DFT results

## first transition state in the aqueous oxidation of the Ge-Ge bond of GeH2(OH)-GeH3 (a cluster model of germanium) by peracetic acid with HF, 3 further explicit waters, etchant at 1 mol/L, its parts already together, multistep oxidation; at this point: Ge-O forms and 2 H transfers
B3LYP-D4/C-PCM results
Ge–Ge distance to the leaving group: 2.439 Å
imaginary frequency magnitude: 570 1/cm
forming Ge–O bond distance: 2.212 Å
∠(forming bond, bond to LG): 92 degrees

## second intermediate in the aqueous cleavage of the Ge-Ge bond of Ge(OGeH3)(GeH3)2-GeH3 (a cluster model of germanium under its native oxide) by water, 3 further explicit waters, in pure water, associative path; at this point: with the bond broken and a new group on the center
B3LYP-D4/C-PCM results
Ge–Ge distance to the leaving group: 4.385 Å

## first transition state in the aqueous oxidation of the Ge-Ge bond of GeH2(OH)-GeH3 (a cluster model of germanium) by H2SO5, 3 further explicit waters, etchant at 1 mol/L, its parts already together, multistep oxidation; at this point: Ge-O forms
B3LYP-D4/C-PCM results
Ge–Ge distance to the leaving group: 2.435 Å
imaginary frequency magnitude: 46 1/cm
forming Ge–O bond distance: 3.115 Å
∠(forming bond, bond to LG): 72 degrees

## the transition state in the aqueous oxidation of the Ge-Ge bond of GeH(GeH3)2-GeH3 (a cluster model of germanium) by ClO⁻, 3 further explicit waters, etchant at 1 mol/L, one-step oxidation; at this point: 2 Ge-O bonds form, Ge-Ge breaks and O-Cl breaks
B3LYP-D4/C-PCM results
Ge–Ge distance to the leaving group: 2.577 Å
imaginary frequency magnitude: 410 1/cm
forming Ge–O bond distance: 2.467 Å
∠(forming bond, bond to LG): 49 degrees